Computed values

crystal	symmetry	case	theory	result
GaTaO4	Pna21	at 300 K	r²SCAN	lattice thermal conductivity (kL) 4.3 W/(m·K); kL (no isotope scattering) 4.3 W/(m·K); κ_lat (grain size 100 nm) 3.1 W/(m·K); lattice thermal diffusivity 1.5 mm²/s; heat capacity at constant volume (Cv) 2.89 MJ/(m³ K); heat-capacity-weighted anharmonic linewidth-to-frequency ratio in percent 2.4
Mn2FeCr3O8	R-3m	at 600 K	r2SCAN+U	lattice thermal conductivity (kL) 11 W/(m·K); kL (no isotope scattering) 11 W/(m·K); κ_lat (grain size 100 nm) 6.8 W/(m·K); lattice thermal diffusivity 3.2 mm²/s; heat capacity at constant volume (Cv) 3.53 MJ/(m³ K); heat-capacity-weighted anharmonic linewidth-to-frequency ratio in percent 1.9
Mg2ZnRuO6	R3	at 300 K	r²SCAN	a-axis lattice thermal conductivity 3.0 W/(m·K); κL,b 3.0 W/(m·K); lattice thermal conductivity along [001] 2.8 W/(m·K)
ZnGaSnSb3	Imm2	at 300 K	r2SCAN+rVV10	a-axis lattice thermal conductivity 14 W/(m·K); κL,b 14 W/(m·K); lattice thermal conductivity along [001] 8.9 W/(m·K)
Sr4SbNTe	Cmcm	at a temperature of 600 K	r2SCAN+rVV10	a-axis lattice thermal conductivity 1.2 W/(m·K); κL,b 0.67 W/(m·K); lattice thermal conductivity along [001] 1.2 W/(m·K)
CsDyMo2O8	P2/c	at 300 K	r²SCAN	a-axis lattice thermal conductivity 0.51 W/(m·K); κL,b 1.2 W/(m·K); lattice thermal conductivity along [001] 1.7 W/(m·K)
Ta2CaO6	C2/m	at a temperature of 300 K	r²SCAN	lattice thermal conductivity (kL) 7.7 W/(m·K); kL (no isotope scattering) 7.7 W/(m·K); κ_lat (grain size 100 nm) 5.2 W/(m·K); lattice thermal diffusivity 3.4 mm²/s; heat capacity at constant volume (Cv) 2.27 MJ/(m³ K); heat-capacity-weighted anharmonic linewidth-to-frequency ratio in percent 1.8
Al2MgSe4	I-42m	at a temperature of 300 K	r2SCAN+rVV10	lattice thermal conductivity (kL) 12 W/(m·K); kL (no isotope scattering) 13 W/(m·K); κ_lat (grain size 100 nm) 6.8 W/(m·K); lattice thermal diffusivity 8.2 mm²/s; heat capacity at constant volume (Cv) 1.50 MJ/(m³ K); heat-capacity-weighted anharmonic linewidth-to-frequency ratio in percent 0.69